Relaxed structures from a DFT study of randomly placed Ge atoms on Al sites in NiAl (Pm-3m); 25.0 per 100 lattice sites, or 50% of the Al sites

They can include metastable forms, forms that only their symmetry keeps from distorting, and reference structures, such as a clean host or a free molecule. Many lattices were held, and may come from another functional. Learned potentials proposed many of the starting structures, and made any amorphous part.

A periodic cell (53 Al, 53 Ge and 106 Ni atoms), relaxed in PBEsol with the lattice free:
212
Lattice="-0.0091 -11.5292 5.7555 2.9037 -5.7779 -11.5426 14.467 2.8906 2.872" pbc="T T T"
Ge 4.383 -7.336 -10.118
Ni 2.885 -5.881 -8.755
Ni 11.561 -5.767 -8.782
Ni 2.902 -11.534 -8.662
Ni 2.87 -8.667 -8.697
Ni 5.829 -8.658 -8.701
Ni 5.736 -5.818 -8.694
Ni 8.724 -5.739 -8.572
Ni 17.34 -2.979 -8.601
Al 4.319 -10.065 -7.27
Ge 7.278 -10.004 -7.303
Al 7.198 -7.186 -7.256
Ge 13.051 -7.187 -7.259
Al 4.345 -12.94 -7.2
Al 4.333 -7.235 -7.205
Ge 15.825 -4.431 -7.244
Al 4.325 -4.346 -7.223
Ge 7.185 -4.318 -7.152
Al 10.173 -4.309 -7.222
Ge 12.96 -4.3 -7.223
Ge 10.129 -7.142 -7.136
Ni 8.647 -11.538 -5.867
Ni 11.546 -8.649 -5.857
Ni 2.952 -14.333 -5.779
Ni 11.604 -11.569 -5.844
Ni 2.94 -11.5 -5.766
Ni 5.821 -11.391 -5.762
Ni 2.888 -8.663 -5.814
Ni 5.835 -8.659 -5.771
Ni 8.719 -8.677 -5.828
Ni 14.427 -8.66 -5.77
Ni 2.893 -5.768 -5.767
Ni 5.752 -5.77 -5.804
Ni 8.672 -5.721 -5.785
Ni 5.746 -2.873 -5.794
Ni 14.659 -2.772 -5.828
Ni 5.733 -14.5 -5.704
Ni 14.417 -5.799 -5.739
Ni 11.627 -5.727 -5.653
Ni 2.893 -2.951 -5.725
Ni 8.713 -2.876 -5.723
Ni 11.45 -2.842 -5.666
Ge 7.223 -15.974 -4.359
Ge 4.388 -12.916 -4.352
Al 10.079 -12.937 -4.381
Al 10.178 -10.117 -4.376
Ge 4.299 -9.968 -4.368
Ge 7.244 -7.179 -4.442
Al 15.929 -7.226 -4.362
Ge 13.142 -4.17 -4.373
Ge 16.034 -1.431 -4.376
Ge 4.3 -15.887 -4.313
Ge 10.138 -15.734 -4.305
Al 7.227 -12.933 -4.288
Ge 13.058 -12.883 -4.334
Ge 7.363 -10.135 -4.321
Al 12.985 -10.113 -4.304
Al 15.915 -10.062 -4.347
Al 10.145 -7.264 -4.298
Ge 12.98 -7.297 -4.339
Al 4.314 -7.215 -4.332
Ge 10.085 -4.411 -4.31
Al 15.95 -4.368 -4.338
Al 4.384 -4.347 -4.341
Al 7.162 -4.275 -4.314
Al 13.062 -1.393 -4.309
Ge 1.495 -4.41 -4.232
Ge 10.09 -1.388 -4.242
Ni 2.941 -14.309 -2.953
Ni 11.689 -14.303 -2.951
Ni 8.609 -5.801 -2.984
Ni 14.39 -5.792 -2.951
Ni 8.52 -14.505 -2.934
Ni 5.759 -14.431 -2.906
Ni 14.487 -14.314 -2.851
Ni 2.945 -11.483 -2.93
Ni 14.505 -11.525 -2.927
Ni 5.735 -11.447 -2.935
Ni 14.419 -8.65 -2.921
Ni 5.939 -8.639 -2.922
Ni 5.811 -5.844 -2.916
Ni 11.674 -5.734 -2.905
Ni 2.925 -2.958 -2.854
Ni 8.732 -2.936 -2.928
Ni 11.534 -2.92 -2.942
Ni 14.593 -2.789 -2.915
Ni 11.502 -11.575 -2.807
Ni 8.756 -11.51 -2.807
Ni 2.771 -8.658 -2.848
Ni 11.575 -8.69 -2.832
Ni 8.688 -8.649 -2.829
Ni 2.963 -5.789 -2.848
Ni 5.731 -2.874 -2.824
Ge 10.045 -13.124 -1.56
Ge 15.983 -12.869 -1.56
Al 7.159 -12.971 -1.457
Ge 1.362 -10.155 -1.505
Ge 4.329 -10.03 -1.452
Al 15.904 -10.011 -1.489
Al 4.363 -7.276 -1.453
Al 15.885 -7.203 -1.52
Ge 1.415 -7.137 -1.526
Al 10.135 -7.137 -1.478
Al 7.252 -4.367 -1.471
Al 10.086 -4.38 -1.452
Al 15.934 -4.363 -1.515
Ge 13.067 -4.25 -1.481
Al 1.386 -1.473 -1.456
Ge 7.316 -1.532 -1.52
Ge 4.256 -1.42 -1.486
Al 13.011 -1.447 -1.495
Al 4.317 -12.961 -1.418
Ge 7.261 -10.182 -1.38
Al 13.069 -10.151 -1.437
Ge 10.173 -10.023 -1.406
Ge 13.059 -7.273 -1.418
Ge 7.274 -7.148 -1.447
Ge 4.397 -4.43 -1.428
Al 1.405 -4.283 -1.406
Al 10.142 -1.497 -1.436
Ge 13.03 -12.911 -1.339
Ni 5.841 -0.011 -0.173
Ni 8.767 -11.633 -0.069
Ni 5.908 -8.656 -0.053
Ni 2.877 -5.793 -0.063
Ni 11.716 -5.76 -0.117
Ni 2.974 -2.896 -0.055
Ni 11.625 -2.922 -0.065
Ni 5.784 -2.849 -0.094
Ni 11.639 0.016 -0.057
Ni 14.48 -0.003 -0.086
Ni 11.474 -11.597 -0.013
Ni 5.721 -11.505 0.023
Ni 14.612 -11.541 0.016
Ni 2.89 -11.404 0.042
Ni 11.647 -8.657 -0.025
Ni 14.451 -8.697 -0.001
Ni 2.709 -8.609 -0.044
Ni 8.646 -8.56 0.027
Ni 14.456 -5.736 -0.029
Ni 8.62 -2.968 0.049
Ni 14.433 -2.873 -0.031
Ni 2.792 -0.063 0.02
Ni 8.583 0.07 -0.024
Ni 5.843 -5.871 0.079
Ni 8.591 -5.789 0.151
Ge 10.245 -7.234 1.329
Ge 10.181 -4.353 1.348
Ge 10.156 -1.451 1.297
Ge 1.539 -12.988 1.422
Al 4.343 -12.997 1.415
Al 7.183 -12.98 1.391
Al 7.283 -10.14 1.438
Al 10.128 -10.101 1.399
Al 13.043 -10.137 1.39
Al 15.98 -10.053 1.408
Ge 4.385 -10.045 1.433
Al 4.279 -7.233 1.372
Al 1.462 -4.328 1.421
Al 4.345 -4.332 1.41
Al 13.056 -1.456 1.414
Al 4.367 -1.444 1.434
Ge 7.148 -1.371 1.385
Al 13.045 1.437 1.433
Ge 10.239 1.471 1.439
Ge 1.338 -10.066 1.476
Al 13.044 -7.189 1.48
Ge 1.459 -7.113 1.506
Ge 7.142 -4.343 1.507
Al 13.021 -4.317 1.461
Ge 7.143 -7.345 1.591
Ni 2.81 -11.497 2.831
Ni 11.591 -8.686 2.847
Ni 8.805 -8.639 2.848
Ni 8.735 -5.899 2.839
Ni 11.509 -2.893 2.827
Ni 8.602 -2.75 2.842
Ni 11.559 -0.093 2.79
Ni 5.804 -11.554 2.891
Ni 14.593 -11.553 2.879
Ni 8.631 -11.531 2.92
Ni 11.564 -11.529 2.858
Ni 2.836 -8.651 2.853
Ni 14.471 -8.702 2.883
Ni 5.677 -5.881 2.911
Ni 2.936 -5.708 2.924
Ni 11.529 -5.734 2.871
Ni 14.505 -5.679 2.871
Ni 14.502 -2.904 2.871
Ni 5.851 -2.753 2.902
Ni 14.405 0 2.916
Ni 5.571 -8.616 3.011
Ge 13.041 -10.119 4.248
Ge 10.122 -10.159 4.277
Al 1.344 -10.114 4.332
Ge 4.194 -10.134 4.334
Ge 7.211 -9.959 4.257
Ge 10.182 -7.227 4.313
Al 13.022 -7.139 4.297
Al 7.247 -4.382 4.275
Ge 10.089 -4.304 4.315
Al 12.994 -4.3 4.318
Al 13.012 -1.503 4.304
Ge 4.208 -7.197 4.402
Al 7.223 -7.218 4.358
Ni 11.623 -8.687 5.682
Ni 14.43 -8.713 5.675
Ni 5.665 -8.633 5.783
Ni 8.758 -8.601 5.81
Ni 11.55 -5.732 5.76
Ni 14.481 -5.686 5.766
Al 13.056 -7.201 7.139

A periodic cell (53 Al, 53 Ge and 106 Ni atoms), relaxed in PBEsol with the lattice free:
212
Lattice="-2.9036 5.7502 -11.5857 2.8918 -11.4877 -5.7836 -14.4195 -2.855 -0.0144" pbc="T T T"
Ge -7.18 -7.14 -15.972
Ge -4.322 -4.371 -15.954
Al -7.21 -4.254 -15.963
Al -1.428 -4.309 -15.966
Ge -13.109 -7.186 -15.917
Al -4.315 -7.183 -15.947
Ge -10.145 -7.149 -15.881
Ni -2.916 -2.903 -14.582
Ni -11.554 -8.624 -14.475
Ni -8.646 -8.557 -14.52
Ni -5.782 -5.751 -14.494
Ni -8.669 -5.677 -14.479
Ni -2.858 -5.696 -14.454
Ni -11.531 -5.646 -14.496
Ni -11.568 -2.873 -14.501
Ni -14.412 -2.824 -14.531
Ni -5.755 -2.824 -14.51
Ni -14.453 -5.766 -14.359
Ni -8.657 -2.884 -14.443
Ni -0.068 -5.67 -14.29
Al -10.083 -10.03 -13.056
Al -10.091 -7.166 -13.054
Ge -7.139 -4.265 -13.075
Al -10.127 -1.43 -13.063
Ge -7.271 -1.33 -13.089
Al -4.313 1.423 -13.055
Ge -7.242 -7.159 -12.988
Ge -1.526 -7.232 -12.996
Ge -12.914 -7.099 -12.965
Al -4.313 -7.14 -13.025
Al -12.994 -4.258 -12.979
Al -4.33 -4.292 -13.04
Ge -10.165 -4.248 -12.97
Ge -1.573 -4.214 -12.956
Al -15.913 -1.414 -13.032
Ge -12.998 -1.438 -13.034
Ge -4.285 -1.422 -13.05
Ge -1.41 -1.347 -13.018
Al -7.197 1.509 -13.049
Ge -12.987 -10.004 -12.939
Ge -10.159 1.486 -12.93
Ni -8.577 -2.849 -11.654
Ni -5.784 -2.782 -11.651
Ni -11.476 -8.588 -11.561
Ni -8.676 -8.637 -11.572
Ni -5.791 -8.625 -11.615
Ni -14.457 -5.709 -11.581
Ni -11.512 -5.701 -11.555
Ni -5.802 -5.737 -11.622
Ni -2.903 -5.709 -11.552
Ni -0.087 -5.67 -11.597
Ni -8.624 -5.634 -11.647
Ni -14.347 -0.005 -11.592
Ni -11.556 -0.03 -11.567
Ni -8.672 0.037 -11.62
Ni -5.812 0.02 -11.647
Ni -8.666 2.896 -11.584
Ni -5.766 2.875 -11.575
Ni -2.962 2.915 -11.58
Ni -2.85 -8.656 -11.46
Ni -0.036 -8.628 -11.496
Ni -14.424 -2.827 -11.513
Ni -11.596 -2.8 -11.534
Ni -2.878 -0.036 -11.524
Ni -14.405 2.894 -11.531
Ni -11.611 2.933 -11.482
Ni -2.959 -2.794 -11.412
Ge -10.087 -10.118 -10.17
Ge -10.048 -7.105 -10.24
Ge -4.397 -4.324 -10.2
Ge -10.045 -1.43 -10.203
Ge -15.891 1.44 -10.16
Al -7.229 1.449 -10.172
Al -4.349 1.44 -10.158
Al -1.487 1.466 -10.164
Al -12.969 -10 -10.136
Al -7.218 -10.049 -10.115
Ge -4.394 -10.017 -10.073
Al -13.011 -7.175 -10.149
Al -7.176 -7.164 -10.123
Al -4.374 -7.18 -10.144
Ge -1.466 -7.085 -10.134
Al -12.935 -4.287 -10.123
Al -10.088 -4.251 -10.11
Al -7.229 -4.271 -10.147
Al -13.028 -1.422 -10.072
Al -7.222 -1.401 -10.13
Ge -4.47 -1.351 -10.101
Ge -12.93 1.352 -10.073
Al -10.061 1.439 -10.119
Ge -4.352 4.389 -10.149
Al -1.442 -4.244 -10.043
Ge -1.381 -1.454 -10.037
Ni -11.41 -8.555 -8.762
Ni -8.692 -8.587 -8.769
Ni -5.747 2.914 -8.785
Ni -11.473 -11.516 -8.704
Ni -8.639 -11.517 -8.748
Ni -5.763 -11.478 -8.703
Ni -5.777 -8.635 -8.677
Ni -2.845 -8.637 -8.748
Ni -0.061 -8.514 -8.7
Ni -11.495 -5.838 -8.701
Ni -8.7 -5.791 -8.743
Ni -5.729 -5.706 -8.691
Ni -2.946 -5.694 -8.723
Ni -3.051 -2.858 -8.67
Ni -14.481 -2.81 -8.657
Ni -11.471 -2.757 -8.676
Ni -8.65 -2.823 -8.689
Ni -11.4 -0.077 -8.657
Ni -2.925 -0.039 -8.749
Ni -8.699 2.943 -8.687
Ni -2.91 2.935 -8.703
Ni -14.331 -5.749 -8.638
Ni -0.05 -5.74 -8.642
Ni -5.766 -2.905 -8.618
Ni -14.558 0.011 -8.617
Ni -8.646 -0.002 -8.632
Ni -5.821 0.058 -8.63
Ge -7.28 -4.39 -7.353
Ge -12.926 -4.264 -7.354
Ge -9.987 -12.92 -7.305
Al -7.222 -10.067 -7.274
Al -1.478 -10.096 -7.262
Ge -12.892 -10.033 -7.334
Al -10.022 -10.047 -7.261
Ge 1.359 -10.04 -7.338
Ge -13.004 -7.205 -7.256
Al -7.186 -7.226 -7.27
Al -4.346 -7.226 -7.251
Ge -1.54 -7.162 -7.253
Al -10.092 -4.324 -7.268
Al -1.485 -1.486 -7.252
Ge -13.001 -1.341 -7.259
Ge -10.148 1.46 -7.258
Al -4.328 1.463 -7.275
Ge -7.166 1.574 -7.311
Al -4.326 -10.051 -7.198
Ge -10.004 -7.196 -7.198
Ge -4.277 -4.382 -7.172
Al -1.456 -4.261 -7.215
Ge -7.177 -1.422 -7.182
Ge -1.568 1.382 -7.232
Ge -10.022 -1.493 -7.126
Ge -4.337 -1.361 -7.131
Ni -11.518 -11.568 -5.958
Ni 0.034 -11.489 -5.883
Ni -11.541 -5.782 -5.882
Ni -14.415 -2.87 -5.889
Ni -2.86 -11.494 -5.784
Ni -11.526 -8.57 -5.833
Ni -8.632 -8.617 -5.757
Ni -5.774 -8.608 -5.815
Ni -2.842 -8.606 -5.751
Ni -0.025 -8.627 -5.828
Ni -2.882 -5.757 -5.761
Ni 0.013 -5.795 -5.819
Ni -8.613 -5.74 -5.807
Ni -5.808 -5.729 -5.832
Ni -8.574 -2.985 -5.793
Ni -5.798 -3.015 -5.824
Ni -11.565 -2.887 -5.839
Ni -2.947 -2.887 -5.778
Ni 0.088 -2.801 -5.82
Ni -14.466 -0.004 -5.816
Ni -11.505 -0.017 -5.808
Ni -8.619 0.11 -5.817
Ni -8.65 -11.487 -5.733
Ni -5.81 -11.494 -5.738
Ni -2.895 0.009 -5.717
Ni -5.817 0.157 -5.735
Ge -10.128 -10.031 -4.359
Ge -7.16 -9.971 -4.38
Al -4.389 -7.156 -4.369
Ge 1.488 -7.228 -4.378
Al -10.072 -7.126 -4.353
Ge -1.471 -7.129 -4.356
Ge -12.896 -4.313 -4.363
Al -10.092 -4.322 -4.374
Al -1.407 -4.3 -4.381
Al -12.984 -1.471 -4.39
Al -10.054 -1.458 -4.352
Ge -1.456 -1.46 -4.443
Al -7.223 -1.437 -4.36
Al -12.963 -7.158 -4.342
Al -7.202 -7.166 -4.335
Ge -7.215 -4.35 -4.337
Al -4.32 -4.328 -4.297
Al -4.432 -1.507 -4.319
Ge -4.26 1.371 -4.289
Al -1.403 1.446 -4.333
Ni 0.027 -5.762 -2.957
Ni -2.852 -2.883 -2.964
Ni 0.005 -2.845 -2.953
Ni -11.477 -5.765 -2.862
Ni -8.646 -5.716 -2.86
Ni -5.833 -5.675 -2.861
Ni -2.875 -5.729 -2.903
Ni -14.436 -2.929 -2.891
Ni -11.513 -2.88 -2.936
Ni -8.621 -2.896 -2.932
Ni -5.874 -2.924 -2.877
Ni -2.858 -0.119 -2.94
Ni -5.817 0.02 -2.941
Al -10.067 -4.245 -1.453
Al -4.384 -1.455 -1.487
Ge -1.503 -1.531 -1.488
Al -10.06 -1.429 -1.49
Al -7.238 -1.395 -1.464
Ge -12.903 -4.362 -1.444
Ni -0.054 0.016 -0.186

A periodic cell (53 Al, 53 Ge and 106 Ni atoms), relaxed in PBEsol with the lattice free:
212
Lattice="-0.0033 -5.7477 11.5746 -8.7158 8.6191 5.7887 -11.582 -8.5923 -2.8761" pbc="T T T"
Ge -10.15 -7.124 -1.394
Ni -14.49 -5.668 -0.055
Ni -11.652 -5.69 -0.058
Ni -11.612 -8.533 0.005
Ni -8.678 -2.869 -0.002
Ni -5.811 -2.828 -0.012
Ni -8.642 -5.771 0.068
Ge -1.553 1.37 1.302
Ge -13.026 -7.053 1.403
Al -10.154 -4.331 1.446
Ge -13.005 -1.442 1.384
Ge -10.005 -1.418 1.418
Al -7.229 -1.413 1.439
Al -1.404 -1.445 1.388
Al -4.369 1.408 1.433
Ge -10.19 -7.111 1.531
Ge -15.936 -4.317 1.524
Al -4.382 -4.298 1.484
Al -13.026 -4.238 1.482
Ge -7.236 -4.224 1.52
Ge -4.396 -1.412 1.523
Ni -14.408 0.011 2.783
Ni -11.558 0.023 2.792
Ni -8.67 2.77 2.816
Ni -11.596 -8.593 2.863
Ni -8.81 -8.585 2.905
Ni -14.5 -5.807 2.933
Ni -8.584 -5.768 2.854
Ni -5.81 -5.772 2.866
Ni -2.926 -2.852 2.898
Ni -17.372 -2.806 2.872
Ni -11.514 -2.823 2.913
Ni -5.778 -2.836 2.95
Ni -14.572 -2.741 2.858
Ni -2.803 -0.019 2.867
Ni -17.503 0.08 2.875
Ni -5.832 2.809 2.926
Ni -11.719 -5.706 3.006
Ni -8.695 -2.838 2.968
Ni -8.659 -0.007 3.011
Ni -5.921 -0.013 3.072
Ge -10.081 -4.413 4.241
Ge -13.168 -4.25 4.317
Ge -1.386 -1.519 4.278
Al -4.304 -1.432 4.34
Ge -13.098 -1.349 4.319
Ge -15.873 1.312 4.288
Ge -4.329 1.347 4.31
Al -12.999 1.445 4.339
Ge -10.07 4.335 4.289
Al -7.251 4.284 4.346
Al -12.998 -10.05 4.352
Al -10.202 -10.029 4.355
Ge -13.073 -7.258 4.392
Al -10.129 -7.191 4.415
Al -7.243 -7.172 4.36
Al -15.932 -4.284 4.351
Al -7.182 -4.332 4.369
Al -4.326 -4.336 4.368
Ge -7.232 -1.548 4.445
Al -18.849 -1.405 4.388
Al -15.999 -1.405 4.389
Ge -10.202 -1.334 4.409
Al -10.163 1.441 4.402
Ge -7.359 1.521 4.479
Ge -13.081 4.236 4.468
Ni -11.598 -2.938 5.626
Ni -2.744 0.007 5.629
Ni -11.642 -5.702 5.728
Ni -11.579 -11.517 5.777
Ni -8.676 -8.632 5.812
Ni -5.837 -5.779 5.848
Ni -14.489 -5.739 5.828
Ni -8.711 -5.666 5.85
Ni -17.391 -2.882 5.811
Ni -8.885 -2.937 5.77
Ni -0.026 -2.876 5.774
Ni -14.524 -2.82 5.804
Ni -5.633 -2.84 5.81
Ni -2.863 -2.844 5.767
Ni -8.684 -0.03 5.812
Ni -5.86 0.007 5.788
Ni -17.439 0.076 5.813
Ni -14.663 2.802 5.824
Ni -5.712 2.789 5.764
Ni -11.465 2.942 5.8
Ni -8.702 5.662 5.84
Ni -11.685 5.76 5.787
Ni -14.474 -8.641 5.928
Ni -11.647 -8.555 5.874
Ni -14.416 0.009 5.884
Ni -11.659 0.041 5.881
Ni -8.755 2.98 5.92
Ge -7.198 -4.182 7.123
Ge -4.255 -1.354 7.148
Ge -12.971 -10.124 7.205
Al -10.156 -10.027 7.244
Ge -4.353 -7.181 7.169
Al -4.25 -4.327 7.212
Al -1.441 -4.307 7.233
Ge -12.994 -1.532 7.245
Al -18.849 -1.448 7.228
Al -15.998 -1.41 7.227
Al -7.285 -1.428 7.241
Ge -12.982 1.556 7.211
Ge -7.146 4.28 7.222
Al -15.975 -7.187 7.273
Al -10.163 -7.155 7.257
Ge -7.343 -7.154 7.28
Ge -13.05 -7.08 7.328
Ge -15.935 -4.27 7.262
Al -13.054 -4.267 7.261
Ge -10.293 -4.284 7.291
Al -10.177 -1.433 7.255
Ge -15.954 1.331 7.313
Al -10.103 1.412 7.265
Al -7.243 1.413 7.302
Al -4.353 1.414 7.283
Ge -10.233 4.342 7.332
Ni -14.427 -8.668 8.648
Ni -2.893 -5.845 8.641
Ni -5.857 -5.659 8.622
Ni -8.684 -5.611 8.644
Ni -8.714 -2.906 8.615
Ni -5.722 -2.842 8.551
Ni -5.754 -0.069 8.649
Ni -14.374 0.022 8.595
Ni -8.669 5.684 8.62
Ni -11.632 -11.485 8.735
Ni -5.838 -8.7 8.672
Ni -11.624 -8.6 8.66
Ni -8.699 -8.649 8.668
Ni -17.363 -5.709 8.653
Ni -14.526 -5.694 8.718
Ni -17.407 -2.852 8.686
Ni -14.5 -2.813 8.737
Ni -2.935 -2.812 8.675
Ni -11.621 0.015 8.661
Ni -8.715 -0.044 8.691
Ni -11.633 2.875 8.703
Ni -8.675 2.907 8.651
Ni -5.773 2.891 8.704
Ni -8.674 -11.536 8.756
Ni -11.617 -5.69 8.785
Ni -11.643 -2.854 8.856
Ge -4.415 -7.175 10.046
Ge -16.023 -1.366 10.039
Al -10.143 -10.015 10.132
Al -10.118 -7.152 10.084
Al -7.295 -7.159 10.101
Al -15.954 -7.147 10.105
Al -1.531 -4.364 10.083
Al -18.86 -4.295 10.087
Al -4.332 -4.285 10.098
Ge -7.203 -4.228 10.085
Ge -10.073 -1.458 10.148
Al -7.247 -1.443 10.084
Al -7.24 1.425 10.106
Al -10.128 1.46 10.066
Ge -7.312 -10.025 10.167
Ge -12.997 -9.915 10.224
Al -13.054 -7.18 10.165
Al -15.996 -4.311 10.167
Ge -13.091 -4.336 10.18
Al -10.127 -4.29 10.178
Ge -4.438 -1.47 10.153
Ge -13.076 -1.26 10.184
Al -13.073 1.474 10.159
Al -10.163 4.274 10.154
Al -7.29 4.295 10.154
Ni -8.629 -5.673 11.536
Ni -5.799 -5.743 11.471
Ni -17.42 -2.833 11.51
Ni -14.506 -2.77 11.494
Ni -11.683 -2.791 11.503
Ni -8.701 0.005 11.544
Ni -11.468 -8.567 11.638
Ni -3.055 -5.853 11.557
Ni -14.498 -5.751 11.588
Ni -17.46 -5.712 11.634
Ni -11.558 -5.745 11.602
Ni -2.919 -2.803 11.573
Ni -5.848 -0.051 11.598
Ni -11.484 0.038 11.583
Ni -11.551 2.807 11.591
Ni -8.71 2.851 11.553
Ni -14.607 -8.578 11.677
Ni -8.581 -2.929 11.674
Ni -5.864 -2.848 11.709
Ni -14.646 0.011 11.688
Ge -15.999 -7.047 13.039
Al -15.917 -4.265 12.98
Ge -18.85 -4.195 12.978
Al -13.071 -4.23 13.029
Ge -10.228 -4.216 12.995
Ge -16.026 -1.53 13.034
Al -10.137 -1.438 13.02
Ge -4.379 -1.409 13.047
Ge -10.067 1.454 13.023
Al -7.214 1.484 12.974
Ge -7.176 -4.427 13.06
Ge -13.008 -1.461 13.075
Ge -7.31 -1.36 13.077
Ni -20.234 -5.66 14.448
Ni -11.594 0.021 14.478
Ni -5.806 0.038 14.518
Ni -8.716 0.066 14.477
Ni -8.678 2.868 14.516
Ni -14.532 -2.876 14.574
Ni -11.564 -2.836 14.569
Ge -7.332 1.388 15.954
Al -10.171 1.453 15.978
